Calculated properties

According to DFT-PBEsol, a neutral Ni-on-Zn antisite in Fe2NiZnN in P4/mmm (30-atom cell, from the pure elements) has a formation energy E_f of 0.60 eV.

At the DD-PBE0 level, ZrTiS4 in C2/m shows a computed maximum bandgap in the neighbourhood of the Fermi energy of 0.797 eV and a computed electronic gap between occupied and empty levels of 0.797 eV.

At the DFT-r2SCAN level, Pd replacing Cr in Cr2AlC MAX phase (1/16 substitution) (remark: doubtful) shows a lattice parameter along the a axis of 2.858 Å, a cell length c of 12.85 Å, an avg. dopant–NN distance (3 neighbors) of 2.279 Å and an atomic volume change ΔΩ/Ω0 of 4.291 %.

According to DFT-PBEsol, a neutral Sr vacancy in SrMg3Ag2 in P6/mmm (36-atom cell) has a density of states within about 0.4 eV of the Fermi energy of 0.497 states/eV per atom.